Calculated properties

InGaZnO4 (space group P2/m), Al on Ga's site next to N on O's site, Ga and Zn ordered in rows, charge +2, spin 1/2, on the O site with 2 Ga and 2 Zn at a mean 1.99 Å, about Cs symmetry, nucleus: O with 1 N at 1.37 Å, 1 Al at 2.04 Å and 1 In at 2.23 Å, 1.37 Å from the atom with the most spin / DFT-HSE06 / ¹⁷O A_iso -34.8 MHz / oxygen-17 anisotropic hyperfine constant b, defined by A∥ = a + 2b -59.9 MHz / CQ(¹⁷O) -10.7 MHz / asymmetry of the EFG tensor 0.61 / ∫(ρ↑ − ρ↓) dV over the atom's Voronoi cell 0.340 electrons / local s-channel spin population (PAW-sphere projection) 0.006 electrons